First-principles data

We ran DFT-PBEsol on Ni$_{5}$Sn$_{2}$ [No. 123] (same cell size and shape as Pt$_{5}$Sn$_{2}$) and found that its bulk modulus is 29 GPa.

We ran HISS on GdOSi [No. 12] and found that its largest spin moment on one atom is 6.855 μB.

When ordered Ge$_{1.5}$Si$_{1.5}$N$_{4}$ [No. 174] is calculated with DFT-PBEsol, the elastic constant C33 is 471.1 GPa, the elastic constant C44 is 80.21 GPa, the Poisson's ratio (Hill average) is 0.299, the Vickers hardness (empirical estimate) is 14.77 GPa, the longitudinal speed of sound in a polycrystal is 8.878 km/s and the transverse speed of sound in a polycrystal is 4.756 km/s.

When CoFePt$_{2}$ [No. 47] is calculated with DFT-HSE06, the magnetic moment is 1.64 μB/atom.